Formula & Symmetry & System & Functional & Result \\
\hline
W$_2$CuCS$_2$ & P3m1 & - & PET-OMAD-S (machine-learned potential) & lowest optical phonon at the zone centre (negative if imaginary) 86.40 cm⁻¹ \\
MgSn$_2$S$_2$Se & Immm & lattice parameters set to MgPb$_2$S$_2$Se values & SCAN0 & theoretical smallest direct gap 2.048 eV \\